Calculated properties

## Mg2Hf3Zr2O12 (space group P-1)
PBE results
ΔE_f: -3.3 eV atom⁻¹

## Na2CaZrF8 (space group I-4)
PBE0 results
ΔE_f: -3.7 eV atom⁻¹

## KAuBr2 (space group I4/mcm)
r2SCAN+rVV10 results
ΔE_f: -1.0 eV atom⁻¹

## Ba3TiS5 (space group P6_3/mcm)
r2SCAN+rVV10 results
ΔE_f: -2.1 eV atom⁻¹

## Fe9Rh3Ir4 (space group Pm-3m)
r2SCAN results
ΔE_f: -0.2 eV atom⁻¹

## TaFe3B2 (space group P6/mmm), non-spin-polarized
r2SCAN results
ΔE_f: -0.1 eV atom⁻¹

## CsNa5Te3 (space group P-3m1)
r2SCAN+rVV10 results
ΔE_f: -1.1 eV atom⁻¹

## Bi4O3(PO4)2 (space group P1)
PBE results
ΔE_f: -1.7 eV atom⁻¹

## CsPt2Te3 (space group R-3m)
r2SCAN+rVV10 results
ΔE_f: -0.7 eV atom⁻¹

## MoSeCl3 (space group C2/m)
r2SCAN+rVV10 results
ΔE_f: -1.0 eV atom⁻¹

## CsFeSnS3 (space group Fmmm)
r2SCAN+rVV10 results
ΔE_f: -0.9 eV atom⁻¹

## Ag2BaSiTe4 (space group I222)
PBE results
ΔE_f: -0.5 eV atom⁻¹

## RbScHfO4 (space group C2/m)
HSE06 results
ΔE_f: -3.2 eV atom⁻¹

## Rb2SiBrF5 (space group P4/nmm)
r2SCAN+rVV10 results
ΔE_f: -3.1 eV atom⁻¹

## Mn2HfAl (space group Fm-3m)
r2SCAN results
ΔE_f: -0.2 eV atom⁻¹

## Sm8Ag31In9 (space group R3m)
r2SCAN results
ΔE_f: -0.3 eV atom⁻¹

## KSnBi (space group P6_3mc)
HSE06 results
ΔE_f: -0.3 eV atom⁻¹

## CeZn6Al3 (space group P6/mmm)
r2SCAN results
ΔE_f: -0.2 eV atom⁻¹

## Sc2CS (space group P6_3/mmc)
r2SCAN results
ΔE_f: -1.5 eV atom⁻¹

## MnNi2Ir (space group P4/mmm)
r2SCAN results
ΔE_f: -0.2 eV atom⁻¹

## La10Tl3I4 (space group P31m)
r2SCAN results
ΔE_f: -0.8 eV atom⁻¹

## Pd5AlI2 (space group I4/mmm)
PBE results
ΔE_f: -0.4 eV atom⁻¹

## ScFeH3 (space group Cmcm)
r2SCAN results
ΔE_f: -0.4 eV atom⁻¹

## Fe3O4F (space group Cc)
r2SCAN results
ΔE_f: -1.8 eV atom⁻¹